compound & space group & system & method & remark & result & experiment \\
\hline
rhombohedral Ga$_5$B$_2$P$_4$Sb$_3$ & R3m & - & MACE-MPA-0 (machine-learned potential) & - & B$_0$ 73 GPa & - \\
orthorhombic YH$_3$ & Pmmn & - & DD-r2SCANH & - & computed E$_g$^dir 1.937 eV & YH3 (hexagonal, P-3c1): optical gap = 2.63 eV \\
Ta₄MoRuC₂N₄ & Cm & - & optPBE-vdW & - & volume per atom 12 Å³/atom & - \\
Mn2GeBr6 & C2/m & - & rVV10 & - & net spin moment 1.1 μB per atom & - \\
monoclinic Zr$_3$VAu$_2$ & Cm & - & PET-MAD-S 1.6 (machine-learned potential) & doubtful: it relaxed to a cell whose proportions differ from the given one's by over 8% & lowest optical phonon frequency at Γ (imaginary shown as negative) 58.38 cm⁻¹ & - \\
rhombohedral NaInO$_2$ & R$\bar{3}$m & -1.6% uniaxial strain along [1-100] & r2SCAN0 & - & computed E$_g$^dir 4.806 eV & unstrained NaInO2 (R-3m): band gap = 3.9 eV (powder) \\
rhombohedral ordered La$_2$AgIn$_{0.5}$Ga$_{0.5}$ & R$\bar{3}$m & - & PET-OMat-S (machine-learned potential) & - & B$_0$ 47 GPa & - \\
BaSrNb2O6 & Fm-3m & - & optB88-vdW & - & electronic density of states near the Fermi level (within about 0.2 eV) 0.246 states/eV per atom & - \\
trigonal GaAlNSb & P3m1 & - & LDA & - & electronic density of states near the Fermi level (within about 0.2 eV) 0.229 states/eV per atom & - \\
cubic Sn$_3$P$_4$ & P$\bar{4}$3m & - & revTPSS & - & formation energy from the elements 0.0 eV/atom & - \\
tetragonal K$_2$CdSiSe$_4$ & I$\bar{4}$2m & - & r2SCAN & - & formation energy from the elements -0.9 eV/atom & - \\
orthorhombic Ca$_4$TeSF$_4$ & Cmmm & +1.2% uniaxial strain along [010] & r2SCAN & - & median optical transition energy E$_{med}$ 6.317 eV; elastic strain energy 0.695 meV/atom; σ (uniaxial, tension positive) 1.250 GPa & - \\
tetragonal Cs$_2$AuH$_5$ & I4mm & - & HSE03 & - & effective mass of electrons 0.78 m_0 & - \\
triclinic C$_7$H$_5$Br$_2$NO$_2$ & P$\bar{1}$ & -2% uniaxial strain along [001] & r2SCAN+D3(BJ) & - & distance from H to its farthest first-shell neighbor 1.088 angstrom & - \\
orthorhombic TaWMo$_4$CuIr & Pmm2 & +1% biaxial strain in the (010) plane & HISS & - & elastic strain energy 5.660 meV/atom; avg. in-plane stress (+ = tension) 5.971 GPa & - \\
trigonal TiAgB & P$\bar{3}$m1 & - & LDA & - & electronic density of states near the Fermi level (within about 0.2 eV) 0.548 states/eV per atom & - \\
tetragonal Hf$_3$Ru$_2$Ni & P4/mmm & - & MACE-MPA-0 (machine-learned potential) & - & volume per atom 17 Å³/atom & - \\
monoclinic InAl$_5$P$_5$Sb & Cm & - & HSE06 & - & computed E$_g$^dir 1.506 eV & - \\
Ta2SnO6 & C2/c & - & HSE06 & - & unit-cell edge length a 17.27 angstrom; b-axis length 4.866 angstrom; lattice parameter c 5.567 angstrom; ρ$_{calc}$ 8.188 g/cm³; mean nearest-neighbor separation 1.929 angstrom; angle β between the conventional lattice vectors a and c 91.59 ° & - \\
orthorhombic NiFe$_3$O$_6$ & Cmmm & - & CHGNet 0.3.0 (machine-learned potential) & not the ground state & lowest optical phonon frequency at Γ (imaginary shown as negative) 72.48 cm⁻¹ & - \\
tetragonal Mn$_2$CoPd$_9$ & P4/mmm & - & BEEF-vdW & - & electronic density of states near the Fermi level (within about 0.4 eV) 1.036 states/eV per atom; electron spin polarization in an energy window around E$_F$ -30.83 %; maximum spin magnetic moment on a single atom 4.041 Bohr magnetons & - \\
triclinic Sc$_2$Si$_4$O$_{11}$ & P$\bar{1}$ & at 3 GPa & r2SCAN+rVV10 & doubtful & reciprocal of the direction-averaged inverse hole effective mass 5.561 m_0 & - \\
Mn3Co5 & Pmm2 & - & PBEsol & - & electronic density of states near the Fermi level (within about 0.2 eV) 1.246 states/eV per atom; electron spin polarization in an energy window around E$_F$ 10.89 %; maximum spin magnetic moment on a single atom 1.005 Bohr magnetons & - \\
tetragonal Ti$_5$Rh$_4$Pt & P4/mmm & on the lattice of Ti5Co4Pt & PBEsol & - & electronic density of states near the Fermi level (within about 0.2 eV) 1.145 states/eV per atom & - \\
rhombohedral InN & R3m & - & mBJ & - & reciprocal of the direction-averaged inverse hole effective mass 0.229 m_0 & - \\
hexagonal BaMoSe$_3$ & P6$_3$/mmc & - & r2SCAN & doubtful & electronic density of states near the Fermi level (within about 0.2 eV) 0.390 states/eV per atom & - \\
trigonal Cd$_6$SSe$_3$Te$_2$ & P3m1 & - & PET-OMAD-S (machine-learned potential) & - & lowest optical phonon frequency at Γ (imaginary shown as negative) 32.03 cm⁻¹ & - \\
tetragonal ScAg$_5$As & P4/mmm & - & HSE06 & - & formation energy from the elements 0.0 eV/atom & - \\
triclinic ordered Mg$_{0.5}$Hg$_{0.25}$Zn$_{0.25}$Se$_{0.25}$Te$_{0.75}$ & P1 & - & r2SCAN & - & reciprocal of the direction-averaged inverse hole effective mass 0.303 m_0; ΔE relative to the Pmm2 configuration -11.30 meV/atom & - \\
VWMnGe & F-43m & - & PBEsol & not the ground state; doubtful & formation energy from the elements 0.0 eV/atom & - \\
tetragonal ZnPbTe$_2$ & P4/mmm & - & PBEsol & - & computed E$_{gap}$ 0.0 eV & - \\
cubic Cr$_3$Sn & Pm$\bar{3}$n & - & r2SCAN & - & formation energy from the elements 0.5 eV/atom & - \\